Calculated properties

Zn$_{3}$Pt$_{4}$Mg [No. 139] / r²SCAN / lattice constant a: 4.066 Å / lattice constant c: 14.00 Å / density: 14.36 g/cm³ / mean distance to the nearest neighbour: 2.668 Å / shortest distance from Zn to its first shell of neighbours: 2.655 Å / longest distance from Zn to its first shell of neighbours: 2.875 Å
CO$_{2}$ [No. 62], started as Pna21 / r2SCAN+D3(BJ) / computed band gap: 7.34 eV
AgAuF$_{6}$ [No. 149] / rMS-RPBEl / formation energy: -0.90 eV/atom
VSb$_{3}$N$_{5}$ [No. 8] / MACE-MPA-0 (machine-learned potential) / lowest optical phonon at the zone centre (negative if imaginary): 38.59 cm⁻¹
SnGe$_{7}$C$_{2}$ [No. 119], +1.5% uniaxial strain along [100] / LDA (remark: doubtful) / density of states within about 0.2 eV of the Fermi level: 0.160 states/eV per atom
V2Ir [I4/mmm] / LDA / volume: 12.9 Å³/atom
CrCu5 [Cm] / BEEF-vdW / net magnetic moment: 0.00 μB/atom
NbCs$_{2}$O$_{3}$F [No. 107] / LDA / volume: 17.2 Å³/atom
Ir$_{6}$Ru$_{2}$Cr [No. 12], +0.8% biaxial strain in the (001) plane / HSE / computed band gap: 0.00 eV
GaHg$_{2}$CuSe$_{4}$ [No. 40] / mBEEF (remark: doubtful: it includes the strain energy of another functional's geometry) / energy relative to the I-4 order: 9.339 meV/atom
In3Al2BP6 [P3m1], at 4.5 GPa / r2SCAN0 / computed band gap: 1.44 eV
Ga$_{2}$CdZnCu$_{2}$S$_{6}$ [No. 1], -2.4% biaxial strain in the (001) plane / evGW0@PBEsol / computed band gap: 1.37 eV
MoTaN [No. 129], at 1.5 GPa / SCAN / density of states within about 0.2 eV of the Fermi level: 0.259 states/eV per atom
Si$_{3}$Ge$_{6}$C [No. 160], -2% uniaxial strain along [0001] / PET-OMat-S (machine-learned potential) / volume: 20.1 Å³/atom
VNiCo$_{4}$S$_{8}$ [No. 160], +3% biaxial strain in the (0001) plane, other dimensions held / HSE (remark: doubtful) / net magnetic moment: 0.21 μB/atom
Al$_{2}$B$_{4}$As$_{3}$PSb$_{2}$ [No. 8] / HSE (remark: doubtful) / mean electron effective mass: 0.32 m_e